Calculated properties

SnGeO₄ (I4₁md, no. 109) | PBEsol+D3(BJ) (remark: doubtful: it includes the strain energy of another functional's geometry) | ΔE_mix vs. P42/mnm SnO₂ and P42/mnm GeO₂: 43.93 meV atom⁻¹